HSE06 run on HfCdCu2Se2Te2 (Fmm2), -0.5% (001) biaxial strain finished: computed band gap Eg = 1.57 eV